Simulation summary

Calculations on InGa3SeS3 (P3m1) with PET-OMAD-S+D3(BJ) (machine-learned potential) yield a G_H of 21.71 GPa, an isotropic Young's modulus in the Voigt–Reuss–Hill (VRH) scheme of 55.08 GPa, an elastic constant C11 of 97.40 GPa, an elastic constant C12 of 32.27 GPa, an elastic constant C13 of 15.47 GPa and an elastic constant C33 of 55.21 GPa.
With DFT (PBEsol), we obtain for a sheet of Re3Te2Se2Br (+1.5% biaxial strain in its plane) a valence band maximum below the vacuum level of 6.01 eV.
Calculations on Ta3NbRu4 (I4/mmm) (+3.6% uniaxial strain along [001]) with DFT (PBE) (remark: doubtful) yield a strain-induced change in total energy of 12.58 meV per atom.
With r2SCAN meta-GGA, we obtain for zinc-blende BeS (-2% uniaxial strain along [001]) (remark: without LO-TO splitting) a maximum zone-center phonon frequency (no LO-TO splitting) of 572 cm^-1.
Calculations on CoIr2NiSi4 (Pm) (-0.5% biaxial strain in the (001) plane) with DFT (PBE) yield a density of states N(E) averaged over approximately E_F ± 0.2 eV of 0.302 states/eV per atom, a strain-induced change in total energy of 0.782 meV per atom and a mean in-plane stress σ_∥ (positive = tensile) of -1.685 GPa.
Calculations on NbP2O6 (Pbca) with SevenNet-l3i5 (machine-learned potential) yield an average volume per atom of 13.6 Å³/atom.
Calculations on LaIrP (I41md) (-1.5% biaxial strain in the (110) plane) with DFT (PBEsol) yield a density of states N(E) averaged over approximately E_F ± 0.2 eV of 0.649 states/eV per atom, a strain-induced change in total energy of 6.678 meV per atom and a mean in-plane stress σ_∥ (positive = tensile) of -3.504 GPa.
Calculations on Zn2SeS (P3m1) (+2% uniaxial strain along [11-20], other dimensions held) with r2SCAN+D3(BJ)-ATM yield a static dielectric constant ε_0 of 9.0.
Calculations on CoCdO3 (C2/c) with SevenNet-l3i5 (machine-learned potential) yield a G_H of 16.57 GPa, an isotropic Young's modulus in the Voigt–Reuss–Hill (VRH) scheme of 47.48 GPa, a Voigt-Reuss-Hill Poisson ratio ν_VRH of 0.432, an isotropic aggregate V_P of 4.708 km s⁻¹, a transverse acoustic velocity v_T in polycrystalline form of 1.626 km s⁻¹ and an elastic-constant Debye temperature T_D of 243.0 K.
Calculations on Ta6VC7 (Immm) with DFT-LDA yield a density of states N(E) averaged over approximately E_F ± 0.4 eV of 0.381 states/eV per atom.
Calculations on GeTiO3 (Amm2) with GW (G0W0@PBE) yield a computed band gap E_g of 3.72 eV.
Calculations on HfSi (Pm-3m) with r2SCAN meta-GGA (remark: doubtful) yield a mean Fermi velocity ⟨v_F⟩ of 3.240 10⁵ m/s.
Calculations on HfAl (P-6m2) with DFT (PBEsol) yield an average volume per atom of 19.0 Å³/atom.
Calculations on SnPtS2Se2 (P3m1) with DFT (PBE) yield a computed minimum vertical band gap of 1.096 eV.
With DFT-LDA, we obtain for a free-standing 2D crystal of MoWTe4 (-1.5% biaxial strain in its plane) (remark: without LO-TO splitting) a maximum zone-center phonon frequency (no LO-TO splitting) of 294 cm^-1.
With DFT-LDA, we obtain for GeTiO4 (Pmn21) (on the lattice of GeSiO4) a mean distance to the closest neighbouring atom of 1.824 Å and an average Ti-site bond length (6 nearest neighbors) of 1.867 Å.